DFT results

1. TaPt3 (space group Pmmn), at 300 K: r2SCAN (remark: metallic, and in good metals electrons carry most of the heat; the lattice part leaves out scattering by electrons, so may be too high) electronic thermal conductivity κe at room temperature estimated using the Wiedemann-Franz law 22 W/mK, κph 6.2 W/mK, lattice thermal conductivity without isotope scattering 6.3 W/mK, phonon thermal conductivity for a grain size of 100 nm 4.9 W/mK, thermal diffusivity α (lattice only) 2.4 mm²/s, CV 2.58 MJ/(m³ K), heat-capacity-weighted relative anharmonic linewidth (% of phonon frequency) 1.0